Simulation summary

Y4Ag4Se3STe4 (Pm), +3.6% shear strain between [001] and [010]
functional: HSE
remark: doubtful
electron effective mass: 0.56 m_e